{"compound": "substitutional N at the O site in low-density amorphous InGaZnO4 (ρ = 5.24 g/cm³)", "system": "O site with Ga–O = 1.83 Å, Zn–O = 1.98 Å and In–O = 2.05 Å before defect formation", "method": "HSE06 (relaxed in HSE06)", "remark": "a learned potential made the glass; not checked against measurements, and a related check on crystals missed; the RPA puts such levels lower in energy; one site in one model", "transition level below conduction band (+1/-1) [eV]": 1.47}